DFT results

Si(100) 2×1 with both atoms of every dimer bearing one F, etch step F(g) → F (on the site's own Ge), with the surface's Si-Si and Ge-F parted (the first reaction of F• near the Ge-Si back bond of (*Si)GeF3; once the site has reacted with 2 F2; Ge in place of the reacting Si atom), 1.18 nm² supercell | RPBE//r²SCAN+rVV10 (remark: not checked against measurements) | reaction energy (from the separated reactants to the product) -3.22 eV
otherwise hydrogen-covered 4H-SiC(000-1), reaction PH2* → PH* + H* (decomposition of an adsorbed fragment; the group's H moves to a surface C atom that is two bonds from its site) at two neighbouring top atoms (C-PH2 and bare C), 0.98 nm² supercell | HSE06-D3(BJ)//r²SCAN+rVV10 with a ωB97M-V cluster correction (remark: not checked against measurements) | reaction energy -1.00 eV
Mo(110) with a terrace Cl density of 5.4 per nm², etch step *MoCl2 + *Cl → MoCl3(g) (the Mo is an adatom, and takes Cl from the terrace), 1.12 nm² supercell | RPBE//r²SCAN+rVV10 (remark: not checked against measurements; a structure isn't fully relaxed) | reaction energy (to the adsorbed products, before desorption) 0.49 eV
phosphosilicate glass (PSG) with P:Si = 1:8 (Si32P4O74 model), reaction P-O + H2O → P-OH + H-O of one molecule with one P-O bond, single representative site, bond length 1.54 Å, bond angle 157° at the leaving O, nearest neighbors 4 O for the attacked P and 1 P and 1 Si for the leaving O | rev-vdW-DF2 on r²SCAN+rVV10 geometries (remark: the same calculation in r2SCAN+rVV10 missed its lab check on reaction energies; the glass is a bond-switching model) | reaction energy (from the free gas and the empty glass, negative if favourable) 0.45 eV
reaction Ni(EtCp)* → Ni(cyclo[C(CHCH3)CHCHCHCH])* + H* on Ni(111) | optB88-vdW//rev-vdW-DF2 (remark: this method puts whole depositions too far uphill) | reaction energy (each species adsorbed separately) 0.12 eV
AlH2(N(CH3)3)* → AlH2* + N(CH3)3* on the Cu(111) surface | r²SCAN+rVV10//rev-vdW-DF2 (remark: this method puts whole depositions too far uphill) | reaction energy (each species adsorbed separately) 0.35 eV
elementary step SiCl2N(CH3)2* + * → SiClN(CH3)2* + Cl* on NbSi2(10-12) with Si termination | optB88-vdW//rev-vdW-DF2 (remark: not checked against measurements) | reaction energy (each species adsorbed separately) -0.23 eV
fluorinated In2O3(111) surface of the bixbyite phase at a F coverage of 3.4 nm⁻², ligand transfer F* + SOCl2 → Cl* + SOFCl, which hands Cl to a top In atom (originally bonded to 3 O and 3 F), 1.78 nm² supercell | r²SCAN+rVV10 (remark: not checked against measurements; the product has a lower form) | reaction energy (from the separated reactants to the separated products) 1.01 eV | desorption energy of the gaseous product 0.81 eV
OSG (SiCOH) with one methyl group per three Si atoms (modeled as Si30C10O55H30), reaction Si-CH3 + HCl → Si-Cl + CH4 of one molecule with one Si-CH3 bond, a single 1.84 Å bond, picked for its low product energy, between the attacked Si (bound to 3 O, 1 C) and the leaving C (bound to 3 H, 1 Si, angles to the bond 111°, 111°, 111°) | rev-vdW-DF2 on r²SCAN+rVV10 geometries (remark: the same calculation in r2SCAN+rVV10 missed its lab check on reaction energies; the glass is a bond-switching model) | reaction energy (from the free gas and the empty glass, with the by-product removed to the gas, negative if favourable) -0.95 eV
the reaction Ti(N(CH3)2)2(NH2)Cl* → Ti(N(CH3)2)2(NH2)* + Cl* on N/Ti-terminated TiN(100) | r²SCAN+rVV10//rev-vdW-DF2 (remark: this method puts whole depositions too far uphill) | reaction energy (each species adsorbed separately) 1.21 eV
the reaction CO* → C* + O* on W(110) | r²SCAN+rVV10//rev-vdW-DF2 (remark: not checked against measurements) | reaction energy (each species adsorbed separately) -2.06 eV
surface reaction MoO(HCl)(NH)(ads) → MoO(NH)(ads) + HCl(ads) on Mo/N-terminated β-Mo2N(001) | RPBE//rev-vdW-DF2 (remark: this method puts whole depositions too far uphill) | reaction energy (each species adsorbed separately) 0.04 eV
amorphous Al2O3 film surface with an areal OH density of 7.2/nm², reaction O-H* + Mo(PhEt)2 → O-Mo(PhEt)(PhEt·H)* (Mo(PhEt)2 = bis(ethylbenzene)molybdenum) at a full inhibitor layer of bis(dimethylamino)dimethylsilane (bound by SiMe2(NMe2)2 + H* → SiC4H12N* + C2H7N; 1.8 per nm²), less one molecule per cell,, surface cell area 1.11 nm² | optB88-vdW//r²SCAN+rVV10 (remark: not checked against measurements; one patch of a glass that a learned potential made; the slab has a lower form) | reaction energy (from the separated reactants to the adsorbed products) -0.63 eV
dissociation of adsorbed CH3CN into adsorbed CH2CN and H on the Co/Si-terminated CoSi(100) surface | optB88-vdW//rev-vdW-DF2 (remark: not checked against measurements) | reaction energy (each species adsorbed separately) 0.47 eV
SiClCH3* → CH3* + SiCl* on Si-terminated C54-TiSi2(111) | RPBE//rev-vdW-DF2 (remark: not checked against measurements) | reaction energy (each species adsorbed separately) 0.53 eV
Al(CH3)Cl2* dissociation to Al(CH3)Cl* + Cl* at the (111) surface of rhodium | RPBE//rev-vdW-DF2 (remark: this method puts whole depositions too far uphill) | reaction energy (each species adsorbed separately) -0.10 eV